| Crystal | System | Method | Remark | Absolute height of the 1st of 5 peaks in the oxygen K-edge absorption spectrum [Mb] | Oxygen K-edge photoabsorption cross section at peak 2 of 5 [Mb] | O K-edge XANES intensity at the top of peak 3 of 5 (as a cross section) [Mb] | Peak absorption cross section σ_peak at the oxygen K edge (4th peak out of 5) [Mb] | Peak absorption cross section σ_peak at the oxygen K edge (5th peak out of 5) [Mb] |
|---|---|---|---|---|---|---|---|---|
| amorphous InGaZnO4 | O atom (of a hydroxyl; neighbours Zn at 1.99 Å (which has 4 O), Zn at 2.04 Å (6 O), In at 2.15 Å (6 O); H at 1.007 Å; 1.01 Å from the defect) at interstitial H (charge +1; as a hydroxyl; nearest metals Zn at 2.3 Å, Zn at 2.3 Å, Zn at 2.6 Å, Zn at 2.6 Å and In at 2.8 Å), 1 eV broadening, energy scale calibrated to ZnO's measured peak | LAK with a full core hole on r2SCAN geometries | not checked against measurements; a learned potential made the glass | 0.84 | 0.83 | 1.02 | 1.01 | 0.49 |